| formula | symmetry | theory | magnetization M [μB/atom] |
|---|---|---|---|
| Na2MgSn2S6 | C2/m | r2SCAN+rVV10 | 0.00 |